First-principles data

NbSeTe (Cm), neutral antisite Te on the Nb sublattice (next to 2 Se and 4 Te), 27-atom supercell
functional: PBE+D3(BJ)
density of states within about 0.4 eV of the Fermi level: 0.476 states/eV per atom

Al<sub>3</sub>Ru<sub>2</sub> (I4/mmm), substitutional Hg impurity at the Al site (next to 6 Al and 8 Ru), 1 of 15 replaced
functional: DFT (PBEsol)
density of states within about 0.4 eV of the Fermi level: 0.319 states/eV per atom